Computed values

* interstitially incorporated H2 molecule in underdense amorphous InGaZnO4 (density 5.53 g cm⁻³), mean across sites adjacent to voids: HSE06 + transition-state theory with r²SCAN prefactors (remark: a learned potential made the glass; not checked against measurements) log10 of the lowest-barrier hop's rate per second (charge 0, from H2 to one H on metal and a hydroxyl, at 100 °C) 2.9, log10 of the lowest-barrier hop's rate per second (charge 0, from H2 to one H on metal and a hydroxyl, at 250 °C) 5.3, log10 of the lowest-barrier hop's rate per second (charge 0, from H2 to one H on metal and a hydroxyl, at 400 °C) 6.6
* a 2-atom Ru cluster on 4H-SiC(0001), with one H on each top Si atom, lowest form found, including any reaction with the surface: HSE06+D3(BJ)//r²SCAN+rVV10 (remark: the same calculation in r2SCAN+rVV10 missed its lab check; it reacts with the surface, and a lower structure may well be missing) binding energy per atom against isolated adatoms (positive if bound) 0.92 eV, binding energy per atom against free atoms (positive if bound) 3.85 eV
* alpha-quartz SiO2 (space group P3221), Cu on Si's site, charge 0, spin 3/2, about C2 symmetry, nucleus: Cu with 4 O at 1.78 to 1.79 Å, part of the defect and with the most spin: r²SCAN on HSE06 geometries (remark: transition-metal guests' couplings missed their lab check; much of the isotropic part may be the PAW potential's error; the orbital term is left out, and may be large) isotropic ⁶³Cu hyperfine coupling a -227 MHz
* zincblende InAs, sulfur atom occupying an arsenic lattice site (S_As), 1×10²⁰ cm⁻³ of defects in the +1 charge state, neglecting phonon-carrier scattering: r²SCAN + T-matrix and Boltzmann transport (remark: this method missed its lab check on dopants that give free carriers; the defect's scattering is probably a little low; the host's gap nearly or wholly closes in this functional) lattice thermal conductivity at 300 K (with only the defect's force-constant change) 21.2 W/(m K)
* amorphous InGaZnO_x (In/Ga/Zn molar ratio 4/2/3), O atom (bonded to 1 In and 2 Ga at 1.84 to 2.34 Å), defect-free quenched configuration #5: LAK on r²SCAN geometries (remark: such values missed their lab check; a learned potential made the glass) quadrupole coupling C_Q of ¹⁷O 5.02 MHz
* the gas-phase dissociative electron attachment e⁻ + InMeI2 → InMeI⁻ + I: CCSD(T)//ωB97X-D3(BJ) (remark: not checked against measurements) thermochemical threshold energy at 0 K 0.50 eV
* initially bare GaAs(110), after adsorbing 1.5 Cl per nm², 1.35 nm² cell: r²SCAN+rVV10 mean Bader charge (added Cl bonded to 1 Ga) -0.62 e, mean Cl-Ga bond length (added Cl bonded to 1 Ga) 2.178 Å
* F atom transfer from adsorbed SiFI2 to the Si-terminated CoSi2(111) surface, leaving SiI2*: harmonic transition-state theory on RPBE//rev-vdW-DF2 log10 of the forward rate constant in s⁻¹ (200 °C) 7.6, log10 of the forward rate constant in s⁻¹ (300 °C) 8.5, log10 of the forward rate constant in s⁻¹ (400 °C) 9.1, log10 of the backward rate constant in s⁻¹ (300 °C, per site at unit coverages) 9.5
* bare Si(111), with adatoms and rest atoms (2×2), surface Si atom (bonded to 3 Si; 0.7 Å below the surface's top heavy atom; one of 3 alike): r²SCAN on r²SCAN+rVV10 geometries (remark: the real surface's full reconstruction is left out) Bader charge of Si (ground state) 0.30 e, Bader charge of Si (with the core hole, counting its charge) -1.09 e
* Ge(100)-(2×1) surface made up of H–Ge–Ge–OH dimers with all OH groups on one side of the row, gain peak (mostly the antisymmetric C-H stretch of CH3 bonded to N; the 2nd highest in wavenumber of 3 such) in the infrared difference spectrum (after less before, reacting groups only, field normal to the surface, 20 cm-1 line width) of the step O-H* + Hf(NMe2)4 → O-Hf(NMe2)3* + HNMe2, cell area 1.3 nm²: r²SCAN+rVV10 (remark: not checked against measurements; this method's intensities are noisy on Si and Ge, and weak ones by twofold or more; the product may have lower forms) infrared intensity gained (per cell, as that of one line of the same height) 29 km/mol
* AlN (wurtzite), Y content 16.7% of cation sites, film orientation (0001), -3% biaxial strain, single quasi-random Al40Y8N48 supercell, mono-domain: DFT (PBEsol) (remark: not checked against measurements) piezoelectric constant e33 1.21 C/m², piezoelectric constant e31 -0.85 C/m², piezoelectric constant e15 -0.67 C/m², piezoelectric constant e31,f of a clamped film -1.31 C/m²
* charge-compensated Ba-doped HfO2, space group Pbcn (No. 60), 6.25% cation-site doping, 3.12% of O sites vacant, stress-free, Hf30Ba2O62 SQS supercell, one configuration: r2SCAN meta-GGA (remark: not checked against measurements) shortest edge of the pseudocubic cell 5.002 Å, middle edge of the pseudocubic cell 5.198 Å, longest edge of the pseudocubic cell 5.634 Å
* gaseous Zr(NMe2)(OH), name: (dimethylamido)(hydroxo)zirconium: PBE0-D3(BJ)//ωB97X-D3(BJ) (remark: not checked against measurements; a ground state's spin is unsure) vertical ionization energy 5.86 eV, adiabatic ionization energy 5.58 eV, vertical electron affinity 0.29 eV, adiabatic electron affinity 0.45 eV
* gas-phase reaction PH2(nPr) → PH + C3H8: PBE0-D3(BJ) (remark: not checked against measurements) reaction enthalpy at 298 K 193.6 kJ/mol, reaction entropy at 298 K and 1 bar 145 J/(mol K)
* SiO2 on Si(110) (model 2), Si atom (bonded to 3 Si at 2.36 to 2.42 Å; 0.0 Å from the defect's centre; 0.9 Å into the Si from the interface) at a Si dangling bond (backed by three Si, a centre of the Pb family) (charge -1; 0.9 Å into the Si from the interface) in a stack: HSE06 ΔSCF (remark: atoms' shifts narrowly missed their lab check; one small model of the interface; the frozen core made Si's shifts 12% too large in test molecules) core-level Si 2p binding-energy shift (relative to the same atom without the defect) -1.56 eV
* FSG (SiOF) with 7 at.% F (modeled as Si36F8O68), reaction Si-F + HBr → Si-Br + HF of one molecule with one Si-F bond, at one 1.58 Å bond picked as typical, with the attacked Si bonded to F at 1.58, O at 1.60, O at 1.62 and O at 1.62 Å, and the leaving F to 1 Si, in the product: r²SCAN+rVV10 (remark: the glass is a bond-switching model) distance from the attacked Si to the molecule's Br 2.18 Å
* diamond (C), mercury at a substitutional site (Hg_C), ground-state structure at each charge state q: HSE06 hybrid DFT (remark: the spin is unsure) change in formation energy at a hydrostatic volume change of -1.5% (charge 0) 737 meV, change in formation energy at a hydrostatic volume change of +1.5% (charge 0) -718 meV, change in formation energy at -2% biaxial strain in the (001) plane in the most favourable orientation (charge 0) 1556 meV, change in formation energy at +2% biaxial strain in the (001) plane in the most favourable orientation (charge 0) -1796 meV, change in formation energy at -1% strain under uniaxial stress along [110] in the most favourable orientation (charge 0) 371 meV, change in formation energy at +1% strain under uniaxial stress along [110] in the most favourable orientation (charge 0) -530 meV
* monoclinic HfO2 (space group P21/c), Al on Hf's site, net spin 1 μB at charge 0 and 0 μB at charge -1: DD-r²SCAN (remark: the same atoms are lower as another defect) mass-weighted displacement ΔQ between the charge states (0/-1) 3.51 amu^½ Å, largest displacement of an atom between the charge states (0/-1) 0.24 Å
* IrHCl2⁻ + Cl dissociation channel of electron attachment to an isolated IrHCl3 molecule: PBE0-D3(BJ)//ωB97X-D3(BJ) (remark: not checked against measurements) thermochemical threshold energy at 0 K -0.36 eV
* the gas-phase dissociation ZrF2(NH2) → ZrF(NH2) + F: CCSD(T)//ωB97X-D3(BJ) (remark: not checked against measurements; a ground state's spin is unsure) bond dissociation energy at 0 K 7.08 eV
* amorphous InGaZnO_x (In/Ga/Zn molar ratio 1/1/4), O atom (bonded to 3 In and 1 Zn; 2.98 Å from the defect) at an O vacancy holding one H (charge +1; as H on metal; the missing O was bonded to 4 Zn; nearest metals Zn at 2.0 Å, Zn at 2.0 Å, Zn at 2.0 Å, Zn at 3.0 Å and Zn at 3.4 Å): HSE06 on r²SCAN geometries (remark: such values missed their lab check; a learned potential made the glass) quadrupole coupling C_Q of ¹⁷O 2.84 MHz
* SiCl2F* -> SiCl2* + F* on δ-Ni2Si(100) with Ni termination, in the b < a < c setting: rev-vdW-DF2 (remark: not checked against measurements) reaction energy (each species adsorbed separately) 0.59 eV
* gas-phase dissociation SnH(vinyl) → Sn(vinyl) + H: CCSD(T)//ωB97X-D3(BJ) (remark: not checked against measurements) bond dissociation energy at 0 K 2.62 eV
* polar orthorhombic HfO2 (space group 29) with cation-site Ba at 3.12% and compensating O vacancies on 1.56% of the O sublattice, (111) layer under equibiaxial strain of 0%, one Hf31BaO63 special quasi-random cell, domain-wall-free switching with interchange of spacer and polar sublayers: r²SCAN+rVV10 mean travel of the anions relative to the cations 0.542 Å, effective charge of an anion over its travel -1.94 e
* (10-12)[1-210] symmetric tilt grain boundary in hcp Ru, pulled along its normal at 0 K with the lateral lattice held, 32-site bicrystal 2.7 Å across at its narrowest with boundaries 13 Å apart: r2SCAN meta-GGA (remark: not checked against measurements; too small to tell from the scatter between runs) change in the ideal tensile strength from the perfect crystal's (that being pulled the same way in its smallest cell) -9.0 %
* C-substituted Pbca Hf0.5Zr0.5O2 (antipolar orthorhombic), C/(all cations) = 3.12%, stress-free, Zr16Hf15CO64 SQS supercell, one configuration: r²SCAN+rVV10 effective coordination number of C 3.0, mean bond length of C 1.289 Å, effective coordination number of Hf 6.8, mean bond length of Hf 2.132 Å, effective coordination number of Zr 6.7, mean bond length of Zr 2.145 Å
* gaseous RhFCl⁺, triplet, cation of: chlorofluororhodium: ωB97X-D3(BJ) (remark: a ground state's spin is unsure) Rh-F distance 1.773 Å, Rh-Cl distance 2.105 Å, Cl-Rh-F angle 180 degrees
* CH3CH(CH3)N(a) → CH3C(CH3)N(a) + H(a) on the Ni(111) facet: r²SCAN+rVV10//rev-vdW-DF2 (remark: the same calculation in rev-vdW-DF2 missed its lab check) activation barrier from the adsorbed reactant 0.64 eV
* amorphous Al2O3 film on amorphous In3GaZn2O8, Ga atom (bonded to 4 O at 1.79 to 1.89 Å; 2.5 Å from the defect's centre; 0.7 Å into the amorphous In3GaZn2O8 from the interface) at an O vacancy with added H (charge +3; 2.2 Å into the amorphous In3GaZn2O8 from the interface) in a stack: HSE06 ΔSCF (remark: atoms' shifts narrowly missed their lab check; one small model of the interface; includes a wider rearrangement of the stack; atoms move off their sites; the passivant doesn't stay bonded at the defect) core-level Ga 2p binding-energy shift (relative to the mean line inside the amorphous In3GaZn2O8 without the defect) 0.26 eV
* β-Si3N4(0001) with 6.0 NH2/nm² and 6.0 NH/nm², band of the antisymmetric N-H stretch of weakly hydrogen-bonded NH2 bonded to Si (3 modes per cell) at the reacting site before the step N-H* + HfCp(NMe2)3 → N-Hf(C5H5)(NMe2)2* + HNMe2, cell area 1.5 nm²: DFT (PBEsol) mean length of the stretching bonds 1.023 Å
* amorphous InGaZnO_x (In/Ga/Zn molar ratio 5/1/6), O atom (neighbours Ga at 1.84 Å (which has 4 O), Zn at 1.93 Å (4 O), In at 2.10 Å (3 O); 3.16 Å from the defect) at an O vacancy holding two H (charge +1; as one H on metal and a hydroxyl; the missing O was bonded to 2 In and 1 Ga; nearest metals Ga at 1.9 Å, In at 2.4 Å, In at 2.5 Å, Zn at 3.2 Å and Zn at 3.7 Å): r2SCAN meta-GGA (remark: a learned potential made the glass; this form is never the stable one in HSE06) net s spin on the atom (in its PAW sphere) 0.008 electrons, net p spin on the atom (in its PAW sphere) 0.048 electrons
* gaseous WO2(NMe2)2, name: bis(dimethylamido)dioxotungsten: ωB97M-V without VV10//ωB97X-D3(BJ) dipole moment 4.98 D